Within r2SCAN ΔSCF on r2SCAN+rVV10 geometries, a surface O atom (bonded to Zn, and to Si of the adsorbate; accepting an H bond from O; 0.6 Å above the adsorbate-free surface's top heavy atom) beside reacted SiHCl3 (split into Cl2HSi (on O) and Cl (on Zn)) on hydroxylated wurtzite ZnO(0001) with a bridging OH density of 5.6 × 10¹⁴ cm⁻² (surface coverage 0.92 nm⁻²) (remark: its lab check passed, but had no case like this; the slab has an unscreened polarization field; other products may be lower) is found to have a screening component of the substrate-referenced oxygen 1s binding-energy shift of 0.93 eV.